Computed values

Within DFT-r2SCAN, a vacancy of O in rutile GeO2 (space group P42/mnm) (net spin 0 μB at charge +2 and 1 μB at charge +1) (remark: one charge is never the lowest (negative U); such barriers missed their lab check, and real ones can be far lower) is found to have an Eb,p (classical, CC diagram, q = +1 before capture) of 0.04 eV.
O interstitial in an amorphous In-Ga mixed oxide (In:Ga = 1:1 by moles of metal) (site average) was studied in r2SCAN + transition-state theory (remark: a learned potential made the glass; not checked against measurements; it may sooner change its charge at most sites; a lower hop is often missed), where its log10 of the per-second rate at which the O–O bond moves to another pair of O by its lowest-barrier path, charge state 0, at 100 °C equals 1.0, its log10 of the per-second rate at which the O–O bond moves to another pair of O by its lowest-barrier path, charge state 0, at 250 °C equals 4.4 and its log10 of the per-second rate at which the O–O bond moves to another pair of O by its lowest-barrier path, charge state 0, at 400 °C equals 6.3.
Within binary-encounter-Bethe (BEB) theory on G0W0 levels//ωB97X-D3(BJ), gaseous FeCpH(CO)2 (name: dicarbonyl(cyclopentadienyl)hydridoiron) (remark: not checked against measurements) is found to have a Maxwellian-averaged ionization rate coefficient at an electron temperature of 2 eV of 6.4e-16 m³/s, a Maxwellian-averaged ionization rate coefficient at an electron temperature of 3 eV of 4.4e-15 m³/s, a Maxwellian-averaged ionization rate coefficient at an electron temperature of 5 eV of 2.7e-14 m³/s and a Maxwellian-averaged ionization rate coefficient at an electron temperature of 10 eV of 1.4e-13 m³/s.
An oxygen divacancy in ordered Hf0.5Zr0.5O2 (space group Pc) (O site with Hf×2, Zr×1 at ⟨d⟩ = 2.11 Å plus O site with Hf×2, Zr×2 at ⟨d⟩ = 2.19 Å, spin moment 0 μB at q = +2, 1 μB at q = +1) was studied in HISS (remark: a lower electronic state was found; such values missed their lab check), where its luminescence band width at 0 K for capture of an electron by the defect with charge +2 equals 0.50 eV.
Within DD-r2SCAN, O in an interstitial position neighboring O in an interstitial position in β-Si3N4 (space group P63/m) (M_tot = 0 μ_B at q = -2, M_tot = 1 μ_B at q = -3, metastable state at q = -2) (remark: a lower electronic state was found; one charge is never the lowest (negative U); the pair isn't bound at some charges; such values missed their lab check) is found to have a vertical photoionization energy for electron emission from charge state -3 of 5.79 eV and a vertical emission energy for radiative hole capture at charge state -3 of 1.17 eV.
The etch step (*Ge)SiH2(OH) + HF(g) + H2O(g) → *GeH + H2O(g) + SiH2F(OH)(g) (HF breaking the last Si-Ge back bond, with H2O as the proton's relay) on Ge(111) with a monolayer of H (one on each outermost Ge atom) (in-plane cell area of 1.25 nm²) was studied in RPBE//r2SCAN+rVV10 (remark: not checked against measurements), where its energy change on co-adsorbing the two unreacted molecules (negative means bound) equals -0.49 eV, its E(separated products) − E(separated reactants) equals -1.25 eV, its E(adsorbed products) − E(separated reactants) equals -1.08 eV and its desorption energy E_des of both gas-phase products equals -0.17 eV.
An Os atom occupying a Ta lattice site in Ta2AlC (space group P63/mmc) was studied in DFT-r2SCAN, where its μ(Os) equals 0 Bohr magnetons, its relaxation volume ΔV_rel equals -3.6 Å³, its shortest osmium-carbon distance equals 2.18 Å and its shortest osmium-aluminum distance equals 2.72 Å.
An H atom (neighbours Zn at 1.63 Å (which has 3 O), Zn at 1.70 Å (3 O); nearest O at 2.48 and 2.68 Å) at an O vacancy holding one H (charge -1; as H on metal; the missing O was bonded to 5 Zn; nearest metals Zn at 1.8 Å, Zn at 1.9 Å, Zn at 2.1 Å, Zn at 2.2 Å and Zn at 2.3 Å) in a-InZnO (In:Zn = 1:2) was studied in LAK on r2SCAN geometries (remark: such values missed their lab check, which had only other elements; a learned potential made the glass; it may ionize in a larger cell; metals trap two of the electrons, and in HSE06 such forms are almost never as stable as charge +1), where its ²H quadrupole coupling constant C_Q equals 0.062 MHz and its η (EFG) equals 0.60.
The etch step (*O)SnF3 + H2O(g) → *OH + SnF3(OH)(g) (H2O breaking the last Sn-O back bond; once the site has reacted with 2 HF; Sn in place of the reacting Si atom; the site also has a dative bond to *OH) on low-cristobalite SiO2(101) carrying 4.9 single silanol (≡Si–OH) sites per nm² (in-plane cell area of 1.63 nm²) was studied in HSE06-D3(BJ)//r2SCAN+rVV10 (remark: not checked against measurements; other bonds change too), where its E(separated products) − E(separated reactants) equals 1.33 eV and its E(adsorbed products) − E(separated reactants) equals -0.35 eV.
Within LAK on r2SCAN geometries, an O atom (bonded to 3 In; 2.44 Å from the defect) at interstitial H (charge -1; as H on metal; nearest metals Zn at 1.6 Å, In at 1.9 Å, In at 2.3 Å, Zn at 3.0 Å and Zn at 3.5 Å) in amorphous phase of In-Ga-Zn-O with 3:1:1 cation stoichiometry (remark: such values missed their lab check; a learned potential made the glass; usually not the lowest form at this charge) is found to have an oxygen-17 quadrupolar coupling C_Q of 3.39 MHz.
an added bromine atom in amorphous Ta2N (in one cell, at the highest saddle of the easiest endless path, with nearby atoms Ta 2.42, Ta 2.43, Ta 2.56, N 2.66, Ta 2.67, N 2.72, N 2.73, Ta 2.76, Ta 2.95 Å away, without zero-point energy) was studied in DFT-r2SCAN (remark: not checked against measurements; an unconverged hop may be higher; for H in metallic glasses such barriers are mostly above the measured ones; a learned potential made the glass), where its activation energy for permeation per atom relative to Br2 gas equals 5.02 eV.
Within harmonic transition-state theory on optB88-vdW//rev-vdW-DF2, the reaction OH* → H* + O* on Rh(211) precovered with 7.5 C per nm² (1.07 nm² cell) (remark: the same calculation in rev-vdW-DF2 missed its lab check on clean surfaces' barriers; the surface itself rearranges; the search may have missed a lower arrangement of the layer; may include a further rebuilding of the surface) is found to have a log₁₀ of the forward rate constant kf (s⁻¹) at 200 °C of 0.2, a log₁₀ of the forward rate constant kf (s⁻¹) at 300 °C of 2.4, a log₁₀ of the forward rate constant kf (s⁻¹) at 400 °C of 3.9 and a log10 of the reverse rate coefficient in s⁻¹ per surface site at 300 °C, for unit coverages of the reacting species of 3.1.
Be on Cd's site in zinc-blende CdS (space group F-43m) was studied in DFT-r2SCAN, where its Bader charge of the Be atom in charge state 0 equals 1.68 e.
Within DFT-r2SCAN, an O atom (bonded to 4 Zn; 3.10 Å from the defect) at an O vacancy holding one H (charge +1; as H on metal; the missing O was bonded to 1 In and 2 Zn; nearest metals Zn at 1.7 Å, Zn at 1.7 Å, Zn at 2.8 Å, In at 3.0 Å and In at 3.3 Å) in amorphous In-Ga-Zn oxide (In:Ga:Zn = 1:1:4) (remark: such values missed their lab check; a learned potential made the glass; includes a lasting rearrangement of the glass) is found to have an oxygen-17 quadrupolar coupling C_Q of -0.90 MHz and a η (EFG) of 0.67.
A Ca atom occupying a Hf lattice site neighboring a S atom occupying an O lattice site in monoclinic HfO2 (charge +2, at a 3-fold site of O, C1 symmetry, atom: the defect's S, with 2 O, 4 Hf and 1 Ca as neighbours) was studied in PBEsol at r2SCAN's lattice, where its highest local vibrational mode (LVM) frequency with only this atom allowed to move equals 525 cm⁻¹.
Within r2SCAN ΔSCF on r2SCAN+rVV10 geometries, a surface Al atom (bonded to 3 N, and to N of the adsorbate; level with the adsorbate-free surface's top heavy atom) beside intact adsorbed SiH3(NiPr2) on clean AlN(10-10) slab (surface concentration Γ = 1.08 nm⁻²) (remark: its lab check passed, but had no case like this; at best metastable, as a reacted form is lower) is found to have a ΔBE(Al 2p3/2) vs. the substrate peak of 0.54 eV, an initial-state contribution to the substrate-referenced aluminum 2p3/2 binding-energy shift of 0.51 eV and a final-state contribution to the Al 2p3/2 core-level shift relative to the substrate peak of 0.03 eV.
Within DD-PBE0 on HSE06 geometries, a Si atom occupying an Y lattice site neighboring a vacancy on the O sublattice in cubic Y2O3 (space group Ia-3) (charge +2, spin 1/2, on the Y site with 6 O at a mean 2.28 Å, about C1 symmetry, nucleus: O with 1 Si at 1.68 Å and 3 Y at 2.51 to 2.80 Å, 4.21 Å from the atom with the most spin) is found to have a ¹⁷O isotropic hyperfine coupling constant of -11.5 MHz, an anisotropic part b of the ¹⁷O hyperfine interaction (A∥ = a_iso + 2b) of -1.76 MHz, a ¹⁷O quadrupole coupling constant of -4.12 MHz and a Voronoi atomic spin population ρ of 0.030 electrons.
Within DFT-HSE06, an Al atom (bonded to 5 O at 1.72 to 1.95 Å; 2.5 Å from the defect's centre; 3.3 Å into the amorphous Al2O3 from the interface) at an O vacancy with added S (charge +4; 5.3 Å into the amorphous Al2O3 from the interface) in a stack of amorphous Al2O3 on amorphous InGaZnO4 (remark: one small model of the interface; includes a wider rearrangement of the stack; atoms move off their sites) is found to have an IAO atomic charge of aluminum in the electronic ground state of 1.31 e.
Within PW6B95-D3(BJ)//ωB97X-D3(BJ), gaseous Co(cyclo[C(CH2CH2)CHCHCHCH])(EtCp) (remark: a species has a lower, rearranged form) is found to have an energy of the singlet state with respect to the triplet state of 11.5 kJ/mol.
Within TASK on r2SCAN geometries, InAlP2 (P-4m2) with Mg on 3.12% of the Al sites (3.4×10²⁰ cm⁻³) (ordered alloy, periodic array of neutral dopants, at the undoped r2SCAN lattice, no spin-orbit coupling) (remark: the same calculation in HSE06 missed its lab check) is found to have an optical effective mass m*_opt of the dopant-free host with as many holes and a uniform neutralizing background of 0.581 m_e and an unscreened plasma frequency ħω_p (undoped host, same hole density, compensating jellium) of 0.898 eV.
Within RPBE//rev-vdW-DF2, the surface reaction Si2Cl6(a) → 2 SiCl3(a) on Si-terminated NbSi2 (10-12) precovered with 3.9 Si per square nanometre (A = 1.53 nm²) (remark: the search may have missed a lower arrangement of the layer; DFT didn't follow the whole path; the reactant is unbound in this method, so this means little) is found to have an activation barrier relative to the adsorbed reactant of 0.62 eV.
Within DLPNO-CCSD(T)/CBS//B3LYP-D4 plus ωB97M-V/SMD solvation, Si–N bond rupture upon HF attack on the silicon nitride model compound SiF3-N(SiH3)2 in aqueous media (2 extra explicit H2O, [etchant] = 1 M, associative pathway) (remark: this method missed its lab check) is found to have a Gibbs energy ΔG at 25 °C of the third intermediate (an adduct) referenced to infinitely separated reactants of -14.2 kJ/mol and a ΔG of the product complex vs. separated reactants (25 °C) of -25.8 kJ/mol.
Within r2SCAN+rVV10, the band of the symmetric N-C stretch of CH3 bonded to N (4 modes per cell) at the reacting site after the step Hf(NMe2)4 → Hf(NMe2)3* + NMe2* on bare Ir(111) surface (simulation cell of 1.0 nm²) (remark: not checked against measurements; the product may have lower forms) is found to have a per-cell infrared absorption intensity for light polarized normal to the surface of 50 km/mol.
the reaction ZrBr4* + AlH2* → AlH2Br* + ZrBr3* on Al-terminated D023-ZrAl3(110) was studied in RPBE//rev-vdW-DF2 (remark: this method puts whole depositions too far uphill), where its reaction energy for separately adsorbed reactants and products equals 0.05 eV.
Within r2SCAN ΔSCF on HSE06 geometries, an N atom (bonded to 1 H at 1.01 Å and 3 Ga at 1.95 Å; bonded to the added H; 6.3 Å into the Al0.25Ga0.75N from the interface at the Ga face (0001) of GaN) at interstitial H (charge +1; 5.3 Å into the Al0.25Ga0.75N from the interface at the Ga face (0001) of GaN) in a stack of epitaxial Al0.25Ga0.75N constrained to the in-plane lattice of its GaN(0001) substrate (remark: atoms' shifts narrowly missed their lab check; one small model of the interface; the alloy is an ordered stand-in; includes this model's interface dipole) is found to have an EB(N 1s) − ⟨EB⟩(N 1s inside defect-free GaN) of 1.18 eV.
A substitutional Ge impurity neighboring a substitutional In impurity in diamond cubic Si (space group Fd-3m) (total magnetic moment 1 μB for q = 0 and 0 μB for q = -1) was studied in DFT-HSE06, where its mass-weighted atomic displacement between the relaxed 0 and -1 charge states equals 1.30 amu^½ Å and its max. atomic displacement, 0/-1 equals 0.08 Å.
La on Zr's site next to interstitial H in ZrSiO4 (space group I41/amd) (charge +2, spin 1, about C1 symmetry, nucleus: O with 1 Si at 1.60 Å, 1 Zr at 2.17 Å and 1 La at 2.41 Å, 2.33 Å from the atom with the most spin) was studied in DFT-HSE06 (remark: the defect's images may have set the spin's place), where its ¹⁷O HFC principal value Aii (lowest in magnitude) equals 9.96 MHz, its intermediate-magnitude principal value of the ¹⁷O hyperfine tensor equals 10.2 MHz, its oxygen-17 hyperfine interaction tensor eigenvalue farthest from zero equals -37.8 MHz and its core-polarization contribution to the ¹⁷O isotropic hyperfine coupling constant equals 13.5 MHz.
Within ωB97M-V//r2SCAN+rVV10, the reaction AsH3(g) + CH3* → AsH2* + CH4(g) (exchange with a surface group; the molecule's H atom bonds to the surface group's C atom, and the rest of the molecule stays on the surface) at a surface In atom on otherwise clean InP(111)A-2×2 (a neighbouring P bears H, 1.80 nm² cell) (remark: not checked against measurements) is found to have a reactant adsorption energy (negative if bound) of -0.48 eV, an energy of reaction between isolated reactants and isolated products of -1.12 eV, a reaction energy to the adsorbed product state, referenced to the separated reactants, before desorption of -1.31 eV and an energy required to desorb the gaseous product of 0.19 eV.
Within RPBE, a single tungsten adatom on a bare TaC(100) surface (remark: the same calculation in r2SCAN+rVV10 missed its lab check on barriers) is found to have a hopping diffusion barrier E_hop along the lowest-barrier direction of 0.437 eV.
Within PBEsol on rescaled r2SCAN geometries, a free-standing 1.07 nm thick (100) film of Al2Sc (space group Fd-3m) (11 atomic layers, both faces Al-terminated, 300 K, current along the less conductive in-plane <110> axis) (remark: not checked against measurements) is found to have a Sharvin conductance per unit width of 5.10 G₀/nm, a ballistic electrical conductance divided by cross-section area of 0.370 ×10¹⁵ S/m², a bulk-normalized ballistic conductance per area of 0.680 and a σ/σ_bulk (same constant τ) of 0.415.
An O atom (bonded to 2 Ga and 2 Zn; 3.73 Å from the defect) at interstitial H (charge +1; as a hydroxyl; nearest metals Ga at 2.4 Å, Zn at 2.6 Å, Ga at 3.2 Å, Zn at 3.4 Å and Zn at 3.6 Å) in a-GaZnO (Ga:Zn = 1:1) was studied in DFT-r2SCAN (remark: not checked against measurements; a learned potential made the glass; includes a lasting rearrangement of the glass; without the cell's charged background, about 0.2 eV higher per unit of positive charge; with the core hole its sign may differ), where its O 1s binding energy shift without final-state effects, relative to the O average in the defect-free film equals 0.59 eV and its O 1s binding energy shift in the initial-state approximation, relative to the same atom without the defect equals 0.16 eV.
Within r2SCAN+rVV10 on rescaled rev-vdW-DF2 geometries, outward O migration at ferromagnetic Co(0001) (2 O adatoms per cell (4.2 per nm²), the least tightly bound one going from its lowest-energy absorbed state 2.15–4.3 Å deep to the lowest-energy one up to 2.15 Å deep, the rest staying on the surface) (remark: not checked against measurements; a lower route may have been missed) is found to have an energy barrier for the entire pathway, neglecting zero-point vibrational energy of 1.50 eV.